Computed values

crystal  space group  system  method  ionization potential (IP) [eV]
Na2S2O6·2H2O  Pnma  (011) surface, ending in O over O and Na, from the bulk band edges  r2SCAN  7.7
AgMoF<sub>6</sub>(1-11) surface  P-1, #2  outermost layer F, subsurface 2 F, from the bulk band edges  r2SCAN+U  7.0
B<sub>6</sub>As (boron subarsenide)  R-3m, #166  (0001) face, outermost layer 3 B, subsurface As, from the bulk band edges  HSE06  6.8
usovite (Ba<sub>2</sub>CaMgAl<sub>2</sub>F<sub>14</sub>)  -  (310) face, outermost layer 3 F, subsurface 2 F, from the bulk band edges  HSE06  10.3